Calculated properties

BaYIn<sub>2</sub> (P4/mmm) by PBEsol -> atomic volume 30.4 Å³ per atom
NaLiInGaS<sub>4</sub> (I-4) by SevenNet-0 (machine-learned potential) -> elastic stiffness c44 19.70 GPa, highest Γ-point phonon frequency of the simulation cell 302.1 cm⁻¹, ν (Hill average) 0.332, aggregate compressional wave velocity V<sub>P</sub> 4.209 km/s, S-wave velocity of the polycrystalline material 2.110 km/s, Debye characteristic temperature from elastic data 244.0 K
PdAuSb<sub>2</sub> (P-3m1) by MACE-MPA-0 (machine-learned potential) -> atomic volume 22.8 Å³ per atom
Hf<sub>2</sub>NbS<sub>3</sub>Te<sub>3</sub> (P3m1) by rVV10 -> average DOS within approximately ±0.4 eV of the Fermi level 0.455 states/eV per atom
CeNi<sub>2</sub>Al<sub>3</sub> (P6/mmm), Sr-on-Ce substitution, 1 of 6 replaced by r2SCAN+rVV10+SOC -> average DOS within approximately ±0.4 eV of the Fermi level 1.134 states/eV per atom
Pt3AgCu8 (C2/m), (001) surface, 6.4 Å film by r2SCAN+rVV10 (remark: doubtful: the cells may differ in a second way, such as a distortion that only some of them made, so their differences needn't come from the stated change) -> surface energy σ 1.98 J/m²
Zr<sub>5</sub>NiSb<sub>3</sub> (P6<sub>3</sub>/mcm) by HSEsol -> average DOS within approximately ±0.4 eV of the Fermi level 0.499 states/eV per atom
Sc<sub>2</sub>Pd<sub>2</sub>Sn (R-3m), neutral vacant Sn site, supercell of 35 atoms by r2SCAN -> average DOS within approximately ±0.4 eV of the Fermi level 0.392 states/eV per atom
zircon-type ScVO<sub>4</sub>, (110)-oriented surface, 7.2 Å thick layer by HISS -> E<sub>vac</sub> − E<sub>VBM</sub> 9.41 eV
Mg<sub>2</sub>SeI<sub>2</sub>, neutral vacant Se site in a sheet, supercell of 35 atoms by r2SCAN -> thickness t measured between outermost atomic centres 6.542 Å, mean outward NN displacement Δr around the defect -0.072 Å, largest displacement magnitude among host-lattice atoms 0.096 Å
CaRhSn<sub>2</sub> (Cmcm), (001)-oriented surface, 11.2 Å thick layer by r2SCAN -> average DOS within approximately ±0.2 eV of the Fermi level 0.465 states/eV per atom
TiPd<sub>5</sub>Si (P4/mmm), neutral Pd on the Si site, supercell of 28 atoms by r2SCAN -> average DOS within approximately ±0.4 eV of the Fermi level 0.313 states/eV per atom
Ga<sub>2</sub>TeS (P-3m1), 2D form, 2-layer by rev-vdW-DF2 -> calculated bandgap 0.62 eV
CuMn2Ge2 (Pmma), neutral Cu interstitial, 30-atom cell, from the pure elements by BEEF-vdW (remark: doubtful: it includes the strain energy of another functional's geometry) -> energy of formation 0.43 eV
Sr2Cu3Ga4Ge (P-4m2), In substituting for Ge, 1 in 4 by MACE-MPA-0 (machine-learned potential) -> ΔE<sub>sub</sub> 0.21 eV
La<sub>2</sub>FeGe<sub>4</sub> (Amm2) by PBEsol -> atomic volume 21.2 Å³ per atom